| Crystal | Space group | Theory | ΔHf [eV/atom] |
|---|---|---|---|
| Zn5MgS3Te3 | P3m1, trigonal | DFT (PBEsol) | -0.59 |